polar orthorhombic (Pca2_1) Hf₀.₅Zr₀.₅O₂, La on 6.25% of cation sites, Ge on 3.12% of cation sites, compensating O vacancies on 1.56% of O sites, stress-free, one quasi-random Zr15Hf14La2GeO63 cell by GGA-PBEsol => mean static permittivity (at fixed strain) 25.5, static permittivity along the long axis a (at fixed strain) 21.5, static permittivity along b (at fixed strain) 27.8, static permittivity along the polar axis c (at fixed strain) 27.1
Sn-alloyed anatase TiO₂ with 1 Sn on the Ti sublattice per 8 formula units, (001) film at -2% biaxial strain, space group P-42m, the ideal anatase cell's axes a ≤ b, single domain at 0 K and fixed strain by LDA (remark: the same calculation in r2SCAN+rVV10 missed its lab check; its symmetry isn't settled) => mean static permittivity 29.7, static permittivity normal to the film 22.1, static permittivity along a 33.5, static permittivity along b 33.5, static permittivity along c 22.1
vacancy-compensated Ba-doped Pca2₁ HfO₂, Ba on 6.25% of cation sites and vacancies on 3.12% of O sites, stress-free, one quasi-random Hf30Ba2O62 cell by r2SCAN+rVV10 => mean static permittivity (at fixed strain) 21.6, static permittivity along the long axis a (at fixed strain) 19.9, static permittivity along b (at fixed strain) 21.7, static permittivity along the polar axis c (at fixed strain) 23.2
Y-doped monoclinic Hf₀.₅Zr₀.₅O₂ (P21/c) with Y on 6.25% of cation sites and charge-compensating vacancies on 1.56% of O sites, clamped to the polar phase's (001) plane at +2% biaxial strain, in its own lowest orientation, one quasi-random Hf15Zr15Y2O63 cell by GGA-PBEsol (remark: not checked against measurements) => mean static permittivity (at fixed strain) 19.0, static permittivity normal to the film (at fixed strain, with its long axis in the film's plane and its twofold axis in the film's plane) 21.3, mean optical permittivity 5.01, lowest principal static permittivity (at fixed strain) 16.4, middle principal static permittivity (at fixed strain) 19.2, highest principal static permittivity (at fixed strain) 21.3
Yb-doped monoclinic HfO₂ (P21/c) with Yb on 12.5% of cation sites and charge-compensating vacancies on 3.12% of O sites, stress-free, one quasi-random Hf28Yb4O62 cell by r²SCAN => mean static permittivity (at fixed strain) 16.8, lowest principal static permittivity (at fixed strain) 14.4, middle principal static permittivity (at fixed strain) 17.3, highest principal static permittivity (at fixed strain) 18.8
vacancy-compensated La-doped Pca2₁ ZrO₂, La on 6.25% of cation sites and vacancies on 1.56% of O sites, (111) film at +2% biaxial strain, one quasi-random Zr30La2O63 cell by r²SCAN (remark: not checked against measurements) => mean static permittivity (at fixed strain) 32.2, static permittivity normal to the film (at fixed strain) 31.0, mean optical permittivity 4.96, static permittivity along the long axis a (at fixed strain) 24.0, static permittivity along b (at fixed strain) 32.9, static permittivity along the polar axis c (at fixed strain) 39.6
P21/c Hf₀.₅Zr₀.₅O₂ co-doped with 3.12% Al and 3.12% Sc on the cation sublattice, charge-compensated by vacancies on 1.56% of O sites, stress-free, one quasi-random Hf15Zr15AlScO63 cell by LDA => mean static permittivity (at fixed strain) 18.5, lowest principal static permittivity (at fixed strain) 15.5, middle principal static permittivity (at fixed strain) 19.4, highest principal static permittivity (at fixed strain) 20.7
Y-Nb co-doped m-HfO₂ (P21/c), 6.25 cat% Y and 6.25 cat% Nb, clamped to the polar phase's (001) plane at 0% biaxial strain, in its own lowest orientation, one quasi-random Hf28Y2Nb2O64 cell by r²SCAN (remark: not checked against measurements) => mean static permittivity (at fixed strain) 18.8, static permittivity normal to the film (at fixed strain, with its long axis along the film's normal and its twofold axis in the film's plane) 15.6, mean optical permittivity 4.65, lowest principal static permittivity (at fixed strain) 15.2, middle principal static permittivity (at fixed strain) 20.4, highest principal static permittivity (at fixed strain) 20.7
Sr₂TiO₄ member of the Ruddlesden-Popper homologous series, (001) film at +2% biaxial strain, space group Fmm2, the ideal Ruddlesden-Popper cell's axes a ≤ b, single domain at 0 K and fixed strain by GGA-PBEsol (remark: the same calculation in r2SCAN+rVV10 missed its lab check; functionals disagree on whether it's polar; the cell is polar, so this may be a frozen ferroelectric's response) => mean static permittivity 280, static permittivity normal to the film 17.9, static permittivity along a 411, static permittivity along b 411, static permittivity along c 17.9
vacancy-compensated Ca-doped Pca2₁ HfO₂, Ca on 3.12% of cation sites and vacancies on 1.56% of O sites, (111) film at +2% biaxial strain, one quasi-random Hf31CaO63 cell by LDA (remark: not checked against measurements) => mean static permittivity (at fixed strain) 23.2, static permittivity normal to the film (at fixed strain) 22.4, mean optical permittivity 5.08, static permittivity along the long axis a (at fixed strain) 20.3, static permittivity along b (at fixed strain) 25.2, static permittivity along the polar axis c (at fixed strain) 24.1
monoclinic (P21/c) ZrO2 with Se on 6.25% of the anion sites, stress-free, Zr32O60Se4 cell by LDA => mean static permittivity (at fixed strain) 23.0, lowest principal static permittivity (at fixed strain) 18.4, middle principal static permittivity (at fixed strain) 25.0, highest principal static permittivity (at fixed strain) 25.5
monoclinic polymorph of HfO₂ (space group P21/c), clamped to the polar phase's (101) plane at -2% biaxial strain, in its own lowest orientation by LDA (remark: not checked against measurements; the monoclinic phase is strongly distorted) => mean static permittivity (at fixed strain) 24.7, static permittivity normal to the film (at fixed strain, with its long axis at about 45° to the film's normal, its twofold axis in the film's plane and the normal within its acute angle) 20.4, mean optical permittivity 4.97, lowest principal static permittivity (at fixed strain) 15.7, middle principal static permittivity (at fixed strain) 21.4, highest principal static permittivity (at fixed strain) 37.0
monoclinic (P21/c) Hf₀.₅Zr₀.₅O₂ where Al occupies 12.5% of the cation sites and F occupies 6.25% of the anion sites, stress-free, one quasi-random Hf14Zr14Al4O60F4 cell by r²SCAN => mean static permittivity (at fixed strain) 18.0, lowest principal static permittivity (at fixed strain) 15.2, middle principal static permittivity (at fixed strain) 18.7, highest principal static permittivity (at fixed strain) 20.3
In-Nb co-doped m-ZrO₂ (P21/c), 12.5 cat% In and 12.5 cat% Nb, stress-free, one quasi-random Zr24In4Nb4O64 cell by GGA-PBEsol => mean static permittivity (at fixed strain) 22.0, lowest principal static permittivity (at fixed strain) 17.6, middle principal static permittivity (at fixed strain) 23.4, highest principal static permittivity (at fixed strain) 25.1
rutile TiO2 with 1 Mg for Ti and 1 O vacancy in 8 formula units, lowest arrangement found, (101) film clamped to the lattice of IrO2, space group P1, the ideal rutile cell's axes, single domain at 0 K and fixed strain by r2SCAN+rVV10 with PBEsol's Born charges and ε∞ (remark: this method missed its lab check; for one orientation of the dopants; undoped rutile TiO2 comes out much too soft) => mean static permittivity 71.4, static permittivity normal to the film 79.0, static permittivity along a 67.5, static permittivity along b 59.4, static permittivity along c 87.5
Ce-doped monoclinic (P21/c) HfO₂ with 12.5% of the cation sites substituted, the dopants filling adjacent cation planes in turn, normal to the polar phase's c axis, stress-free, Hf28Ce4O64 cell by r²SCAN => mean static permittivity (at fixed strain) 19.6, lowest principal static permittivity (at fixed strain) 16.6, middle principal static permittivity (at fixed strain) 20.2, highest principal static permittivity (at fixed strain) 22.1
t-phase Hf₀.₅Zr₀.₅O₂ (P42/nmc) with 18.8% Tm (cation-site basis) and 4.69% compensating O vacancies (O-site basis), stress-free, one quasi-random Hf13Zr13Tm6O61 cell by LDA (remark: the same calculation in r2SCAN+rVV10 missed its lab check; nearer to cubic than to tetragonal) => mean static permittivity (at fixed strain) 31.1, lowest principal static permittivity (at fixed strain) 27.3, middle principal static permittivity (at fixed strain) 32.5, highest principal static permittivity (at fixed strain) 33.5
Y-doped monoclinic HfO₂ (P21/c) with Y on 6.25% of cation sites and charge-compensating vacancies on 1.56% of O sites, clamped to the polar phase's (111) plane at +1% biaxial strain, in its own lowest orientation, one quasi-random Hf30Y2O63 cell by LDA (remark: not checked against measurements) => mean static permittivity (at fixed strain) 18.2, static permittivity normal to the film (at fixed strain, with its long axis at about 55° to the film's normal, its twofold axis at about 55° to the film's normal and the normal within its obtuse angle) 19.1, mean optical permittivity 5.10, lowest principal static permittivity (at fixed strain) 16.0, middle principal static permittivity (at fixed strain) 18.8, highest principal static permittivity (at fixed strain) 19.8
Hf₀.₅Zr₀.₅O₂ with the monoclinic P21/c structure and 6.25% cationic substitution by C, stress-free, one quasi-random Hf15Zr15C2O64 cell by r2SCAN+rVV10 => mean static permittivity (at fixed strain) 17.2, lowest principal static permittivity (at fixed strain) 15.1, middle principal static permittivity (at fixed strain) 18.0, highest principal static permittivity (at fixed strain) 18.6
rutile-phase TiO₂ with 3 scandium substituted for titanium and 1 interstitial scandium for every 12 formula units, lowest arrangement found, stress-free, space group P1, the ideal rutile cell's axes a ≤ b, single domain at 0 K and fixed strain by r2SCAN+rVV10 with PBEsol's Born charges and ε∞ (remark: this method missed its lab check; the rutile cell can't hold a distortion that may lower it; undoped rutile TiO2 comes out much too soft) => mean static permittivity 60.4, static permittivity along a 46.9, static permittivity along b 58.8, static permittivity along c 75.6
tetragonal ZrO₂ (P42/nmc) whose cation sites are 6.25% La and 6.25% Y and whose O sites are 3.12% vacant for charge compensation, stress-free, one quasi-random Zr28La2Y2O62 cell by r2SCAN+rVV10 (remark: this method missed its lab check) => mean static permittivity (at fixed strain) 34.8, lowest principal static permittivity (at fixed strain) 24.3, middle principal static permittivity (at fixed strain) 35.5, highest principal static permittivity (at fixed strain) 44.5
polar orthorhombic (Pca21) ZrO2 with La on 12.5% of the cation sites and compensating vacancies on 3.12% of the O sites, with the dopants filling adjacent cation planes in turn, normal to the polar phase's b axis, stress-free, Zr28La4O62 cell by GGA-PBEsol (remark: linear only in small fields) => mean static permittivity (at fixed strain) 31.1, static permittivity along the long axis a (at fixed strain) 27.2, static permittivity along b (at fixed strain) 29.1, static permittivity along the polar axis c (at fixed strain) 36.9
Ba₂TiO₄ member of the Ruddlesden-Popper homologous series, (001) film at -2% biaxial strain, space group I4/mmm, the ideal Ruddlesden-Popper cell's axes a ≤ b, single domain at 0 K and fixed strain by LDA (remark: the same calculation in r2SCAN+rVV10 missed its lab check) => mean static permittivity 46.6, static permittivity normal to the film 21.9, static permittivity along a 59.0, static permittivity along b 59.0, static permittivity along c 21.9
monoclinic (P21/c) ZrO2 with La on 12.5% of the cation sites and F on 6.25% of the anion sites, stress-free, one quasi-random Zr28La4O60F4 cell by LDA => mean static permittivity (at fixed strain) 20.2, lowest principal static permittivity (at fixed strain) 18.2, middle principal static permittivity (at fixed strain) 19.9, highest principal static permittivity (at fixed strain) 22.4